- O9V2Zn4 (P2_1, no. 4), antisite vanadium on the Zn sublattice, 2a position with (x, y, z) = (0.28, 0.7, 0.39): r²SCAN with HSE06 band edges (3+/2+) CTL above the VBM 1.89 eV, (3+/2+) CTL below the CBM 2.10 eV, (2+/+) CTL above the VBM 2.30 eV, (2+/+) CTL below the CBM 1.69 eV, (+/0) CTL above the VBM 3.08 eV, (+/0) CTL below the CBM 0.91 eV
- IrO9V3 (C2/c, no. 15), antisite vanadium on the Ir sublattice: r²SCAN with HSE06 band edges (remark: further charges may be stable) (2+/+) CTL above the VBM 0.06 eV, (2+/+) CTL below the CBM 1.61 eV, (+/0) CTL above the VBM 0.69 eV, (+/0) CTL below the CBM 0.98 eV
- scheelite-type scandium orthovanadate (I4_1/a, no. 88), antisite vanadium on the Sc sublattice: r²SCAN with HSE06 band edges (2+/+) CTL above the VBM 1.52 eV, (2+/+) CTL below the CBM 2.46 eV, (+/0) CTL above the VBM 2.15 eV, (+/0) CTL below the CBM 1.83 eV, (0/-) CTL above the VBM 3.33 eV, (0/-) CTL below the CBM 0.65 eV
- WMoTe2Se2 (P-6m2), Mo vacancy: HSE06 (0/-) CTL above the VBM 0.86 eV, (0/-) CTL below the CBM 0.20 eV
- CdF6Pd (R-3, no. 148), H interstitial defect: HSE06 (+/0) CTL above the VBM 2.28 eV, (+/0) CTL below the CBM 1.80 eV, (0/-) CTL above the VBM 3.22 eV, (0/-) CTL below the CBM 0.86 eV
- CCsLiN2 (P2/c, no. 13), N-site Si: HSE06 (remark: further charges may be stable) (0/-) CTL above the VBM 2.30 eV, (0/-) CTL below the CBM 1.72 eV
- InAl3N4 (Cm), N on Al's site, site 2a at 0.5 0 0.5: HSE06 (remark: further charges may be stable) (2+/+) CTL above the VBM 0.56 eV, (2+/+) CTL below the CBM 2.95 eV, (+/0) CTL above the VBM 1.69 eV, (+/0) CTL below the CBM 1.81 eV, (0/-) CTL above the VBM 2.22 eV, (0/-) CTL below the CBM 1.28 eV
- ZrSnF6 (P2/c), S on F's site, site 4g at 0.24 0.31 0.42: r²SCAN+rVV10 with HSE06 band edges (remark: further charges may be stable) (3+/+) CTL above the VBM 1.40 eV, (3+/+) CTL below the CBM 3.63 eV, (+/0) CTL above the VBM 1.66 eV, (+/0) CTL below the CBM 3.37 eV, (0/-) CTL above the VBM 1.94 eV, (0/-) CTL below the CBM 3.09 eV
- open-framework elemental silicon (Si24), H interstitial defect: HSE06 (+/-) CTL above the VBM 0.67 eV, (+/-) CTL below the CBM 0.36 eV
- perovskite GaO3Y (Pnma, no. 62), Y-site Mg: DD-RSH-CAM (0/-) CTL above the VBM 1.59 eV, (0/-) CTL below the CBM 5.41 eV
- AsCsO4Pb (P2_1/m, no. 11), As-site Mo: r²SCAN with HSE06 band edges (remark: further charges may be stable) (+/0) CTL above the VBM 3.72 eV, (+/0) CTL below the CBM 1.01 eV, (0/-) CTL above the VBM 3.77 eV, (0/-) CTL below the CBM 0.96 eV, (-/2-) CTL above the VBM 4.40 eV, (-/2-) CTL below the CBM 0.33 eV
- Li4SrP2 (R-3m), interstitial Li: DD-RSH-CAM (+/0) CTL above the VBM 1.91 eV, (+/0) CTL below the CBM 0.03 eV